[DFT (PBEsol)] monoclinic YAlN2 (Pm): density = 5.086 g/cm3, average nearest-neighbor distance ⟨dNN⟩ = 2.096 Å, lattice parameter a = 5.883 Å, length of lattice vector b = 3.114 Å, cell length c = 7.714 Å, conventional unit-cell parameter β = 94.08 °